Calculated properties

formula & system & method & closest palladium–aluminum distance, charge state +1 [Å] & closest palladium–arsenic distance, charge state 0 [Å] \\
\hline
aluminium arsenide (AlAs) & Pd in an interstitial position (Pd_i) & DD-RSH-CAM & 2.55 & 2.51 \\